Computed values

Sr₂TiSnO₆ (strontium titanium tin oxide) (I4/m) / PBEsol (remark: doubtful: the cell and its end members may not have kept one structure) / energy of mixing from SrTiO3 and SrSnO3 in the I4/mcm structure: 4.460 meV/atom